PBE gives CuZr in Pm-3m (-1.6% uniaxial strain along [110]) a volume per atom of 17.4 Å^3/atom.

GLLB-SC predicts that GeSi₅N₈ in I4̄, No. 82 (remark: doubtful) has an orientationally averaged effective hole mass (harmonic average) of 1.429 m0.

rigid-ion Morse (force field) gives TiSi₃O₈ in R3m, No. 160 (sheared by +3.38% between the [0001] and [11̄00] axes) a strain-induced change in total energy of 1.228 meV atom⁻¹ and a shear stress component of 1.266 GPa.

PBEsol predicts that the rubidium gallium oxide RbGaO₂ in Fd3̄m, No. 227 has a volume per atom of 18.3 Å^3/atom.

r2SCAN predicts that GeBi₂Sb₂Te₇ in P3m1, No. 156 (-1.5% isotropic strain within the (0001) plane) has an orientationally averaged effective hole mass (harmonic average) of 0.060 m0.

PBE predicts that TiMoRhCo intermetallic in Pmmm, No. 47 (pressurized to 7.5 GPa) has a calculated bandgap energy of 0.00 eV.

PET-OMat-S (machine-learned potential) gives Sr₂BN₂Br in R3̄m, No. 166 (-3% isotropic strain within the (0001) plane) a strain-induced change in total energy of 12.02 meV atom⁻¹ and a direction-averaged in-plane stress σip (positive for tension) of -2.981 GPa.

PBE+U gives the sodium vanadium manganese oxide NaV₄Mn₃O₁₂ in P1̄, No. 2 a magnetization M of 0.90 μB per atom.

HSE06 gives Pb2ZrTiO6 in Pmm2 a calculated bandgap energy of 3.68 eV.

MACE-MPA-0 (machine-learned potential) predicts that Li8HfO6 in R-3 (+1.6% biaxial strain in the (0001) plane) has a volume per atom of 9.3 Å^3/atom.

PET-MAD-S 1.6 (machine-learned potential) predicts that the lithium copper indium telluride LiCuIn₂Te₄ in I4̄, No. 82 (+2% isotropic strain within the (001) plane) has a strain-induced change in total energy of 2.972 meV atom⁻¹ and a direction-averaged in-plane stress σip (positive for tension) of 0.747 GPa.

CHGNet 0.3.0 (machine-learned potential) gives the ruthenium cobalt silicide RuCo₃Si₄ in R3, No. 146 (+1.5% isotropic strain within the (0001) plane) a volume per atom of 11.6 Å^3/atom.

PET-OMAD-S (machine-learned potential) predicts that MoO3 in Pm-3m (on the lattice of ReO3) has a bulk modulus B of 252 GPa.

PET-OMat-S (machine-learned potential) gives Fe2CoMn in R-3m a bulk modulus B of 94 GPa.

PBE0 predicts that SbGaS2Te in Imm2 (at 4 GPa) has a calculated smallest valence-to-conduction band gap at the same k-point of 1.071 eV.

PBEsol gives the strontium lead titanium oxide SrPbTi₂O₆ in P4/mmm, No. 123 (+1.5% isotropic strain within the (001) plane) a lattice parameter along the a axis of 3.963 angstrom, a cell parameter along the c axis of 7.738 angstrom, a crystallographic density Dx of 6.650 g/cm³, a mean nearest-neighbor separation of 2.118 angstrom, a distance from lead to the closest atom in its first coordination shell of 2.796 angstrom and a first-shell Pb bond distance (max.) of 2.802 angstrom.

PBEsol gives the mercury zinc sulfide HgZn₃S₄ in Pm, No. 6 a volume per atom of 20.6 Å^3/atom.

LDA gives rhombohedral ScCuO₂ (pressurized to 3 GPa) an electron effective mass m* of 0.63 m0.

PBEsol predicts that the hafnium niobium oxide HfNb₃O₈ in Pmmm, No. 47 (-0.8% isotropic strain within the (001) plane) has a density of states N(E) averaged over approximately EF ± 0.4 eV of 0.425 states/eV per atom, a strain-induced change in total energy of 2.805 meV atom⁻¹ and a direction-averaged in-plane stress σip (positive for tension) of -4.667 GPa.

PET-OMat-S (machine-learned potential) gives Al2InN3 in P-3m1 a bulk modulus B of 200 GPa.

PBEsol predicts that YInGa₂Al₂P₆ in Cm, No. 8 (-2.4% isotropic strain within the (010) plane) has a first-shell Al bond distance (max.) of 2.429 angstrom and an ε⊥ (normal to the (010) plane) of 2.045 %.

LDA gives Ga2S3 in Imm2 an ε(0) of 10.0. Experimentally, Ga2S3 (γ, F-43m) has a static permittivity of 7.5 (298 K, infrared reflectivity).

RPBE predicts that the cadmium zinc indium oxide CdZnIn₄O₈ in F4̄3m, No. 216 has a volume per atom of 14.5 Å^3/atom.

revPBE predicts that HgCdSSe in Pmm2, No. 25 has a formation energy from the elements of -0.49 eV per atom.

HSE06+D3(BJ) gives A-gadolinia a magnetization M of 2.80 μB per atom.

PET-MAD-S 1.6 (machine-learned potential) gives the yttrium scandium nitride YScN₂ in P3m1, No. 156 a bulk modulus B of 164 GPa.

PBE gives TaSbO5 in I4mm (remark: doubtful: it includes the strain energy of another functional's geometry) a formation energy from the elements of -1.90 eV per atom.

HSE06 predicts that Sn₂GeSi in C2/m, No. 12 has a calculated smallest valence-to-conduction band gap at the same k-point of 0.152 eV.

optB86b-vdW predicts that a sheet of CrBr3 has a magnetization M of 0.75 μB per atom.

PBE predicts that a sheet of HfSe2 (+4% biaxial strain in its plane) has an ionization potential (IP) of 5.89 eV.

RPBE gives the potassium tantalum niobium oxide K₂TaNbO₆ in R3m, No. 160 an electron effective mass m* of 0.63 m0.

LDA gives Ag₅NiSn₂ intermetallic in Pmm2, No. 25 a volume per atom of 16.6 Å^3/atom.